First-principles data

When Sn diffusion via vacancies in RuTi [Pm-3m, No. 221] (on Ru's site, paired with a vacancy of Ru) is calculated with PBEsol on r2SCAN geometries (remark: the same calculation in r2SCAN missed its lab check; a structure wasn't relaxed in its final electronic state; an upper bound), the activation energy of diffusion at a fixed vacancy concentration is 4.02 eV.

When an O atom (neighbours Ga at 1.85 Å (which has 4 O), Ga at 1.88 Å (4 O), Ga at 1.89 Å (4 O)) in amorphous InGaZnO4 quenched at 3 K/ps (defect-free, quenched sample 5, 1 eV broadening, energy scale calibrated to ZnO's measured peak) is calculated with r2SCAN with half a core hole (remark: not checked against measurements; a learned potential made the glass), the O K-edge peak absorption cross section (single peak) is 1.33 Mb.

We ran HSE06 on V_O with 2 added F near the m-HfO2(001)/a-SiO2 interface (2.0 Å into the amorphous SiO2 from interface 1) (remark: one site in one model; a nearby site is lower; a lower state of another sort isn't counted; not checked against measurements) and found that its energy required to remove 2 F as free atoms, with the charge staying at 0 is 11.78 eV and its binding energy (positive if bound) relative to 2 free F atoms (Fermi level at the CBM of monoclinic HfO2) is 11.78 eV.

We ran RPBE on a single Co adatom on Cu(110) under 1.5% of biaxial tension (remark: not checked against measurements; the adatom is metastable, as it's lower once it enters or rearranges the surface) and found that its hopping barrier along the easiest diffusion direction is 0.304 eV, its Ed (hopping, second easiest direction) is 1.277 eV and its adatom–substrate atom exchange barrier is 0.317 eV.